Computed values

Task: estimate the r²SCAN result for MgIn2 (space group P4/mmm, #123).
Answer: formation energy -0.09 eV/atom